DFT results

Crystal & Symmetry & System & Theory & Remark & Result \\
\hline
FeTeS & P2$_{1}$/c & ε_[010] = +1%, uniaxial & PBE & doubtful & density of states within about 0.4 eV of the Fermi energy 0.553 states/eV per atom \\
Rh$_{3}$Te$_{8}$ & R$\bar{3}$ & - & PW91 & - & density of states within about 0.4 eV of the Fermi energy 0.333 states/eV per atom \\
Pb$_{3}$Si$_{3}$C$_{4}$Ge$_{2}$ & P3m1 & ε_[1$\bar{1}$00] = -2%, uniaxial & rev-vdW-DF2 & - & density of states within about 0.4 eV of the Fermi energy 0.186 states/eV per atom; energy relative to the unstrained structure 2.961 meV per atom; uniaxial stress σ (positive in tension) -2.851 GPa \\
SnGeSi & Pmm2 & - & RPBE & - & density of states within about 0.4 eV of the Fermi energy 0.091 states/eV per atom \\
Sn$_{5}$Ge$_{7}$ & P3 & - & PW91 & - & density of states within about 0.4 eV of the Fermi energy 0.104 states/eV per atom \\
W$_{2}$MoReS$_{8}$ & Imm2 & ε_[100] = -3.6%, uniaxial & LDA & - & density of states within about 0.4 eV of the Fermi energy 0.204 states/eV per atom \\
Mo$_{2}$CuNiAl$_{8}$ & P4/mmm & - & LDA (VWN) & - & density of states within about 0.4 eV of the Fermi energy 0.193 states/eV per atom \\
TaW3S8 & Pmm2 & - & rSCAN & - & density of states within about 0.4 eV of the Fermi energy 0.201 states/eV per atom \\
BaCoO$_{2}$ & P3$_{1}$21 & - & vdW-DF2 & - & density of states within about 0.4 eV of the Fermi energy 0.513 states/eV per atom; degree of spin polarisation around E$_{F}$ -96.22 %; maximum local spin moment 2.429 Bohr magnetons \\
MgHg$_{2}$CoO$_{4}$ & Cm & - & r2SCAN & - & density of states within about 0.4 eV of the Fermi energy 0.390 states/eV per atom; maximum local spin moment 2.419 Bohr magnetons \\
PbRuSe$_{4}$ & Cmmm & - & vdW-DF-cx & - & density of states within about 0.4 eV of the Fermi energy 1.231 states/eV per atom; maximum local spin moment 0.001 Bohr magnetons \\
TiAlN$_{2}$ & P3m1 & - & PBE & - & density of states within about 0.4 eV of the Fermi energy 0.348 states/eV per atom; degree of spin polarisation around E$_{F}$ -0.42 %; maximum local spin moment 0.273 Bohr magnetons \\